DFT results

Q: What does DFT (PBEsol) give for ordered Ga0.25Al0.75As in Cc?
A: The hole conductivity effective mass (directional harmonic mean) is 0.190 m_e.

Q: What does DFT-LDA give for CdMgSSe in P3m1 (biaxially strained by +1.5% in the (11-20) plane, cell otherwise fixed)?
A: The hole conductivity effective mass (directional harmonic mean) is 0.350 m_e.

Task: estimate the DFT (PBEsol) result for HfGeSi2O8 in C2 (remark: doubtful).
Answer: hole conductivity effective mass (directional harmonic mean) 2.886 m_e

Task: estimate the DFT-LDA result for potassium tin selenide (K2Sn2Se5) in C2/c (remark: doubtful).
Answer: hole conductivity effective mass (directional harmonic mean) 0.796 m_e

Q: What does GLLB-SC give for copper indium aluminum selenide (Cu2InAlSe4) in I-4?
A: The hole conductivity effective mass (directional harmonic mean) is 0.282 m_e.

Task: estimate the PBE+D3(BJ) result for Rb2Na2Se3S3 in Cm.
Answer: hole conductivity effective mass (directional harmonic mean) 1.660 m_e

Task: estimate the DFT (PBE) result for Sn2Ge2SeTe3 in Cm (remark: doubtful: the gap is so narrow that the bands may be inverted).
Answer: hole conductivity effective mass (directional harmonic mean) 0.302 m_e

When unstrained AgBr (Fm-3m) is measured, the hole mass is 0.79 m_e (single crystal, polaron mass; one of two values from band anisotropy, cyclotron resonance).
Q: What does WC give for B1 silver(I) bromide ((111) plane strained biaxially by -0.5%) (remark: doubtful)?
A: The hole conductivity effective mass (directional harmonic mean) is 0.490 m_e.

Task: estimate the DFT (PBEsol) result for calcium strontium titanium oxide (CaSrTi2O6) in P4/mmm (at 1.5 GPa) (remark: doubtful).
Answer: hole conductivity effective mass (directional harmonic mean) 1.101 m_e

Q: What does GLLB-SC give for W2Mo2S5Se3 in Pm (+2.4% uniaxial strain along [100])?
A: The hole conductivity effective mass (directional harmonic mean) is 0.767 m_e.

Task: estimate the r²SCAN+D3(BJ) result for ordered GaTe0.25Se0.75 in P3m1 (uniaxial [0001] strain of -0.5%).
Answer: hole conductivity effective mass (directional harmonic mean) 0.207 m_e

Q: What does revTPSS give for CsLuTi2O6 in Amm2 (at 1.5 GPa)?
A: The hole conductivity effective mass (directional harmonic mean) is 1.339 m_e.

Task: estimate the mBJ result for ordered Sn0.5Si0.5O2 in P6_3.
Answer: hole conductivity effective mass (directional harmonic mean) 4.133 m_e

Task: estimate the DFT-LDA result for ilmenite-type magnesium metagermanate in R-3 (under uniaxial strain of +1.5% in the [11-20] direction, other dimensions fixed) (remark: doubtful).
Answer: hole conductivity effective mass (directional harmonic mean) 2.005 m_e

Q: What does DFT (PBEsol) give for strontium hafnium tin oxide (Sr3Hf2SnO9) in P-3m1 ((0001) plane strained biaxially by -1.6%)?
A: The hole conductivity effective mass (directional harmonic mean) is 1.164 m_e, the strain energy is 6.984 meV/atom and the mean in-plane stress σ∥ (positive = tensile) is -4.984 GPa.

Task: estimate the DFT-LDA result for Sn4S7Se in Pm.
Answer: hole conductivity effective mass (directional harmonic mean) 0.711 m_e

Task: estimate the LAK result for barium zirconium titanium oxide (Ba2ZrTiO6) in P4/mmm.
Answer: hole conductivity effective mass (directional harmonic mean) 1.276 m_e

Q: What does DFT-LDA give for WMoS4 in Pm (+1% biaxial strain in the (001) plane, other dimensions held)?
A: The hole conductivity effective mass (directional harmonic mean) is 0.625 m_e.

Task: estimate the DFT-LDA result for Ag2In2GeS6 in Cc (under +1.12% shear between [010] and [001]).
Answer: hole conductivity effective mass (directional harmonic mean) 0.890 m_e

Task: estimate the mBJ result for BaSr2Ti3O9 in P-3m1 (-0.5% biaxial strain in the (0001) plane).
Answer: hole conductivity effective mass (directional harmonic mean) 1.346 m_e

Q: What does PBE+D3(BJ) give for Rb3Cl2Br in P-6m2 (remark: doubtful)?
A: The hole conductivity effective mass (directional harmonic mean) is 2.518 m_e.

Task: estimate the DFT (PBEsol) result for Cs2SnCdI6 in P4/m (+0.75% biaxial strain in the (100) plane).
Answer: hole conductivity effective mass (directional harmonic mean) 0.320 m_e

Q: What does DFT (r2SCAN) give for GeZr3O8 in Pmmm?
A: The hole conductivity effective mass (directional harmonic mean) is 1.046 m_e.

Task: estimate the PBEsol+U result for SnGeTi2O8 in P3 (remark: doubtful).
Answer: hole conductivity effective mass (directional harmonic mean) 3.218 m_e